| crystal | symmetry | functional | result |
|---|---|---|---|
| CuAuSe2 | C2/m | r2SCAN+rVV10 | average net Bader charge per Cu atom 0.51 e; average net Bader charge per Au atom 0.06 e; average net Bader charge per Se atom -0.28 e |
| ZrCo₃Al₂ | P4/mmm | DFT (r2SCAN) | average net Bader charge per Zr atom 1.32 e; average net Bader charge per Co atom -1.60 e; average net Bader charge per Al atom 1.73 e |
| La₂RhZn₃Ge₄ | P-4m2 | DFT (r2SCAN) | average net Bader charge per La atom 1.52 e; average net Bader charge per Rh atom -0.82 e; average net Bader charge per Zn atom 0.02 e; average net Bader charge per Ge atom -0.57 e |
| Ra₂MgPuO₆ | Fm-3m | r2SCAN+U | average net Bader charge per Ra atom 1.62 e; average net Bader charge per Mg atom 1.77 e; average net Bader charge per Pu atom 2.60 e; average net Bader charge per O atom -1.27 e |
| ScPt3 | P63/mmc | DFT (r2SCAN) | average net Bader charge per Sc atom 1.72 e; average net Bader charge per Pt atom -0.57 e |
| Er₆Zn₂₃Ge | Fm-3m | DFT (r2SCAN) | average net Bader charge per Er atom 1.51 e; average net Bader charge per Zn atom -0.31 e; average net Bader charge per Ge atom -1.83 e |
| Ti₃MoAl | Cmcm | DFT (r2SCAN) | average net Bader charge per Ti atom 0.76 e; average net Bader charge per Mo atom -1.57 e; average net Bader charge per Al atom -0.72 e |
| YAgGe₂ | P2₁/m | DFT (r2SCAN) | average net Bader charge per Y atom 1.68 e; average net Bader charge per Ag atom -0.26 e; average net Bader charge per Ge atom -0.71 e |
| C₁₄H₁₀CuN₂O₁₁Sr | P-1 | r2SCAN+rVV10 | average net Bader charge per Sr atom 1.72 e; average net Bader charge per Cu atom 1.21 e; average net Bader charge per C atom 0.66 e; average net Bader charge per O atom -1.26 e; average net Bader charge per N atom -1.31 e; average net Bader charge per H atom 0.43 e |
| Ca₄InSi | C2/c | DFT (r2SCAN) | average net Bader charge per Ca atom 1.26 e; average net Bader charge per In atom -2.94 e; average net Bader charge per Si atom -2.11 e |
| C8H14AgNO5S | P-1 | r2SCAN+rVV10 | average net Bader charge per Ag atom 0.65 e; average net Bader charge per C atom 0.01 e; average net Bader charge per O atom -1.33 e; average net Bader charge per N atom -1.22 e; average net Bader charge per H atom 0.27 e; average net Bader charge per S atom 3.39 e |
| LaY₆Ni₃ | Cmc2₁ | DFT (r2SCAN) | average net Bader charge per La atom 0.54 e; average net Bader charge per Y atom 1.13 e; average net Bader charge per Ni atom -2.45 e |